First-principles data

AgAuCe2Ge2 (P3m1) was studied in WC, where its net moment equals 0.33 μB/atom.